{"compound": "bare Si(100) in the p(2×2) buckled-dimer reconstruction", "system": "surface Si atom (bonded to 3 Si, and to Cl of the adsorbate; 0.3 Å below the adsorbate-free surface's top heavy atom; one of 2 alike) beside reacted ZrCl4 (split into Cl2Zr (on Si) and 2 × Cl (on Si)), coverage 0.85 per nm²", "method": "r2SCAN+rVV10", "remark": "other products may be lower", "shortest bond length Si-Si [Å]": 2.35, "longest bond length Si-Si [Å]": 2.43, "bond length Si-Cl (to the adsorbate) [Å]": 2.07}